LDA (VWN) run on (11-20) IrCu surface [R-3m], 8.0 Å thin film finished: density of states N(E) averaged over approximately EF ± 0.2 eV = 1.241 states/eV per atom
DFT-PBE run on PtPdSi2 [Pmn21] finished: density of states N(E) averaged over approximately EF ± 0.2 eV = 0.273 states/eV per atom
DFT-r2SCAN run on (010) titanium monosilicide surface [Cmmm], 12.5 Å thin film finished: density of states N(E) averaged over approximately EF ± 0.2 eV = 0.619 states/eV per atom
optB86b-vdW run on ordered Zr0.5Ti0.5AsBr [P2/m] finished: density of states N(E) averaged over approximately EF ± 0.2 eV = 0.423 states/eV per atom
AM05 run on ordered PtGe0.5Si0.5 [Pmn21] finished: density of states N(E) averaged over approximately EF ± 0.2 eV = 0.248 states/eV per atom
DFT (LDA) run on (010) indium monoantimonide surface [Pmmn], 6.1 Å thin film finished: density of states N(E) averaged over approximately EF ± 0.2 eV = 0.625 states/eV per atom
DFT-PBEsol run on (100) ordered Zr0.5Ti0.5Si surface [Pmn21], 7.5 Å thin film finished: density of states N(E) averaged over approximately EF ± 0.2 eV = 0.602 states/eV per atom
DFT-PBEsol run on (010) ScVSi2 surface [Pmc21], 5.0 Å thin film finished: density of states N(E) averaged over approximately EF ± 0.2 eV = 1.314 states/eV per atom
DFT-PBE run on (100) BaFeCoAs2 surface [I-4m2], 7.8 Å thin film (remark: doubtful) finished: density of states N(E) averaged over approximately EF ± 0.2 eV = 1.109 states/eV per atom
DFT-r2SCAN run on (010) W3GeSi5 surface [Fmm2], 13.8 Å thin film finished: density of states N(E) averaged over approximately EF ± 0.2 eV = 0.424 states/eV per atom
DFT-PBE run on TiSi2, (001) film, about 11 Å thick, with V for the outermost Ti finished: density of states N(E) averaged over approximately EF ± 0.2 eV = 0.593 states/eV per atom
DFT-PBEsol run on Nb2WCN2 [Amm2] finished: density of states N(E) averaged over approximately EF ± 0.2 eV = 0.180 states/eV per atom, Hill shear modulus = 231.4 GPa, VRH-averaged elastic modulus E = 568.6 GPa